DFT results

formula  case  method  remark  parent bulk phase energy with the monoclinic (P21/c) bulk set to zero [meV per cation]
a free-standing (112) film of 8 cation layers cut from tetragonal (P42/nmc) Hf0.5Zr0.5O2  indexed on a 3.6 × 3.6 × 5.2 Å cell, Hf and Zr in alternate planes, with 3 H2O taken up on each face per 37 Å² cell  r²SCAN+rVV10  not checked against measurements  94.9
freestanding (211)-oriented antipolar Pbca ZrO2 thin film with a thickness of 2 cation layers  hkl relative to a 10.1 Å × 5.3 Å × 5.1 Å cell, unpassivated  r²SCAN on r²SCAN+rVV10 geometries  not checked against measurements  39.8
T-phase (P42/nmc) HfO2 (001) film with 6 layers of metal ions and vacuum on both sides  indexed with a = 3.6 Å, b = 3.6 Å, c = 5.2 Å, O adatoms in a peroxo configuration, 2 per 25 Å² cell on each face  r²SCAN+rVV10  not checked against measurements  127.8